Within DFT (r2SCAN), Fe2Rh5Zn in I4/mmm is found to have an average QTAIM atomic volume of Fe of 9.9 Å^3, an average QTAIM atomic volume of Rh of 15.4 Å^3 and an average QTAIM atomic volume of Zn of 10.6 Å^3.
La3Ni2Sn7 in Cmmm was studied in DFT (r2SCAN), where its interband ε_2 at 3 eV equals 16 and its interband ε_2 at 5 eV equals 8.0.
Within DFT (r2SCAN), LaNi2Si2N in I4/mmm is found to have a Si–N nearest-neighbor distance of 1.74 Å, a Ni–Si nearest-neighbor distance of 2.26 Å and a La–N nearest-neighbor distance of 2.71 Å.
Within DFT (r2SCAN), Cr2ZnC in P63/mmc is found to have a B_0 of 150 GPa.
potassium metaarsenate in P-1 was studied in r2SCAN shifted to the HSE06 gap, where its 589 nm refractive index for polarization 38° off the c-axis equals 1.60, its 589 nm refractive index for polarization 52° off the c-axis equals 1.60 and its refractive index at 589 nm for light polarized at 38° to a equals 1.64.
Co2FeSe4 in C2/m was studied in DFT (r2SCAN), where its crystallographic density D_x equals 6.67 g cm⁻³.
Within DFT (r2SCAN), Ca4GaSn in C2/c is found to have an interband ε_2 at 3 eV of 6.8 and an interband ε_2 at 5 eV of 4.9.
CaRhGa2 in Pnma was studied in DFT (r2SCAN), where its Ca-3d N(E_F) per eV per Ca atom equals 0.21, its Rh-4d N(E_F) per eV per Rh atom equals 0.37, its Ga-4s N(E_F) per eV per Ga atom equals 0.021 and its Ga-4p N(E_F) per eV per Ga atom equals 0.27.